{"compound": "reaction Ir(Me-amd)(CO)2* → Ir(CO)2* + Me-amd* on Ir(111) precovered with 7.4 O per nm²", "system": "1.61 nm² cell, Me-amd: N,N'-dimethylacetamidinate", "method": "rev-vdW-DF2", "remark": "this method missed its lab check on clean surfaces' barriers; DFT didn't follow the whole path", "activation barrier from the adsorbed reactant [eV]": 0.96, "energy of the transition state relative to the gas-phase reactant [eV]": -1.31}
{"compound": "zinc-blende indium phosphide", "space_group": "F-43m", "system": "substitutional Cd on the In site, in its lowest form at each charge", "method": "HSE06 hybrid DFT", "relaxation volume (charge -1, Fermi level at the valence band top) [Å³]": -0.2, "relaxation volume (charge -1, Fermi level at the conduction band bottom) [Å³]": -14.4, "slope of the formation energy with tensile biaxial strain in the (001) plane (charge -1, Fermi level at the valence band top) [meV/%]": 1, "slope of the formation energy with tensile strain under uniaxial stress along [110] (charge -1, Fermi level at the valence band top) [meV/%]": 0}
{"compound": "amorphous gallium-zinc oxide (5:1 Ga:Zn)", "system": "Ga atom (neighbours O at 1.92, 1.94, 2.01 and 2.11 Å; H at 1.71 Å; nearest metal Ga at 2.85 Å; 1.71 Å from the defect) at interstitial H (charge -1; as H on metal; nearest metals Ga at 1.7 Å, Zn at 1.7 Å, Ga at 3.0 Å, Ga at 3.1 Å and Ga at 3.2 Å)", "method": "LAK on r²SCAN geometries", "remark": "such values missed their lab check; a learned potential made the glass; usually not the lowest form at this charge; includes a lasting rearrangement of the glass", "quadrupole coupling C_Q of ⁷¹Ga [MHz]": 16.7, "field-gradient asymmetry η": 0.57}
{"compound": "wurtzite indium nitride", "space_group": "P63mc", "system": "O at an interstitial site, charge +1, 1 unpaired electron, no free-carrier scattering, 1e20 defects/cm³, averaged over directions", "method": "r²SCAN + T-matrix and Boltzmann transport", "remark": "this method missed its lab check on dopants that give free carriers; the defect's scattering is probably a little low; leaves out scattering by the defect's spin or reorientation; rough, as an atom is too loosely held to be harmonic", "lattice thermal conductivity at 300 K (free paths limited by boundaries to 20 nm) [W/(m K)]": 9.49, "lattice thermal conductivity at 300 K (free paths limited by boundaries to 100 nm) [W/(m K)]": 20.1, "lattice thermal conductivity at 300 K (free paths limited by boundaries to 1000 nm) [W/(m K)]": 35.6}